WMoSe3Te (P3m1), neutral Se-on-Te antisite, 24-atom cell, from the pure elements by PBEsol (remark: doubtful: it includes the strain energy of another functional's geometry) → formation energy -0.92 eV
In2GaAlO6 (R3), neutral O vacancy (next to 1 Al and 1 Ga), 40-atom cell, from the pure elements by PBEsol → formation energy 4.98 eV
Ti<sub>5</sub>CN<sub>4</sub> (R-3m, no. 166), neutral V<sub>N</sub> defect (site 2 of 2), vs. pure elements, 40 atoms/cell by MACE-MPA-0 (machine-learned potential) → formation energy 2.68 eV
Ca<sub>2</sub>GaSn (Amm2, no. 38), neutral V<sub>Ga</sub> defect, vs. pure elements, 28 atoms/cell by PET-OMat-S (machine-learned potential) → formation energy 1.23 eV
SnPt2S3Se3, neutral Se vacancy (site 3 of 3) in a sheet, 27-atom cell, from the pure elements by PET-MAD-S 1.6 (machine-learned potential) → formation energy 2.00 eV
Ta<sub>3</sub>NbN<sub>4</sub> (Cmm2, no. 35), neutral V<sub>Ta</sub> defect (site 1 of 2), vs. pure elements, 32 atoms/cell by PBE → formation energy 3.35 eV
Ge3C (P63mc), neutral C interstitial, 32-atom cell, Ge-rich by PBEsol → formation energy 0.38 eV
ε-FeSi-type nickel monosilicide, neutral V<sub>Si</sub> defect, Ni-rich case, periodic cell with 32 atoms by PBE → formation energy -1.30 eV
WMo<sub>3</sub>N<sub>2</sub> (Pmm2, no. 25), neutral V<sub>W</sub> defect (site 1 of 2), vs. pure elements, 24 atoms/cell by LDA → formation energy 1.12 eV
dhcp palladium, neutral V<sub>Pd</sub> defect (site 2 of 2), vs. pure elements, 36 atoms/cell by r2SCAN → formation energy 1.22 eV
Ga<sub>3</sub>NO<sub>3</sub> (R-3m, no. 166), neutral V<sub>N</sub> defect, vs. pure elements, 28 atoms/cell by RPBE (remark: doubtful: it includes the strain energy of another functional's geometry) → formation energy 3.05 eV
MgCdSSe (P3m1, no. 156), neutral Se<sub>S</sub> defect, vs. pure elements, 36 atoms/cell by PET-MAD-S 1.6 (machine-learned potential) → formation energy 0.28 eV
rhombohedral Au1 Cr1 S2 (R-3m, #166), neutral missing S atom (v_S), 32-atom cell, from the pure elements by r2SCAN (remark: doubtful: it includes the strain energy of another functional's geometry) → formation energy 2.36 eV
Zr3CN (R3c), neutral C vacancy, 30-atom cell, from the pure elements by r2SCAN → formation energy 1.78 eV
Mg<sub>2</sub>SSe (I-4m2, no. 119), neutral V<sub>S</sub> defect, vs. pure elements, 32 atoms/cell by r2SCAN (remark: doubtful: it includes the strain energy of another functional's geometry) → formation energy 4.99 eV
HfRu (Cmmm, no. 65), neutral H<sub>i</sub> defect, -2% biaxial (110) strain, 32-atom supercell, Ru-rich conditions by PBEsol → formation energy 0.40 eV
CsCl-type LaHg, neutral V<sub>Hg</sub> defect, Hg-rich case, periodic cell with 32 atoms by PBE+D3(BJ) (remark: doubtful: it includes the strain energy of another functional's geometry) → formation energy 1.88 eV
BeCd<sub>3</sub>Zn<sub>2</sub>S<sub>6</sub> (P3m1, no. 156), neutral V<sub>S</sub> defect (site 5 of 6), vs. pure elements, 36 atoms/cell by r2SCAN → formation energy 2.38 eV
hexagonal Mo2 S8 Ti1 W1 (P-6m2, #187), neutral H in an interstitial position (H_i), 36-atom cell, from the pure elements by r2SCAN+D3(BJ) → formation energy 1.50 eV
Ta<sub>2</sub>WMoS<sub>8</sub> (Pmm2, no. 25), neutral V<sub>S</sub> defect (next to 1 Mo and 2 Ta), vs. pure elements, 24 atoms/cell by optB88-vdW → formation energy 3.38 eV
Hg4Te3Se (P-43m), neutral Se vacancy, 32-atom cell, from the pure elements by PBEsol → formation energy 1.38 eV
Cd<sub>8</sub>S<sub>7</sub>Se (Cmmm, no. 65), neutral V<sub>S</sub> defect (site 3 of 3), vs. pure elements, 32 atoms/cell by r2SCAN → formation energy 2.64 eV
GeIn<sub>2</sub>Te<sub>4</sub>, neutral Te<sub>In</sub> defect in a sheet, vs. pure elements, 28 atoms/cell by LDA (remark: doubtful: it includes the strain energy of another functional's geometry) → formation energy 0.83 eV
Mg<sub>3</sub>ZnO<sub>4</sub> (Pm-3m, no. 221), neutral V<sub>Zn</sub> defect, vs. pure elements, 32 atoms/cell by LDA (remark: doubtful: it includes the strain energy of another functional's geometry) → formation energy 4.71 eV
wurtzite cadmium telluride (P6<sub>3</sub>mc, no. 186), neutral Te<sub>Cd</sub> defect, Cd-rich case, periodic cell with 36 atoms by PBE → formation energy 3.11 eV
barium titanate (Pm, no. 6), neutral V<sub>O</sub> defect (next to 1 Ti), vs. pure elements, 30 atoms/cell by PBE (remark: doubtful: it includes the strain energy of another functional's geometry) → formation energy 5.22 eV
4H-barium ruthenate, neutral V<sub>Ba</sub> defect (site 1 of 2), vs. pure elements, 40 atoms/cell by PET-OMat-S (machine-learned potential) → formation energy 5.21 eV
yttrium hexaboride (Pm-3m, no. 221), neutral V<sub>Y</sub> defect, Y-rich case, periodic cell with 28 atoms by SevenNet-0 (machine-learned potential) → formation energy 2.61 eV
WMo3STe7 (Pm), neutral Te vacancy (site 4 of 7), 48-atom cell, from the pure elements by PET-MAD-S 1.6 (machine-learned potential) (remark: doubtful: it includes the strain energy of another functional's geometry) → formation energy 2.26 eV
YRuBi (F-43m), neutral Y vacancy, 24-atom cell, from the pure elements by PET-OMat-S (machine-learned potential) → formation energy 2.86 eV
ZrTa<sub>5</sub>C<sub>6</sub> (P-3m1, no. 164), neutral V<sub>Ta</sub> defect (site 1 of 3), vs. pure elements, 48 atoms/cell by r2SCAN+D3(BJ) → formation energy 5.69 eV
MgZnO<sub>2</sub> (R-3m, no. 166), neutral Zn<sub>Mg</sub> defect, +2.4% biaxial strain in the (0001) plane (cubic {111}), 28-atom supercell, referenced to the pure elements by PBE+D3(BJ) (remark: doubtful: it includes the strain energy of another functional's geometry) → formation energy 2.92 eV